compound & space group & method & E$_{form}$ [eV/atom] \\
\hline
rhombohedral InNbO$_3$ & R$\bar{3}$ & DFT (r2SCAN) & -2.3 \\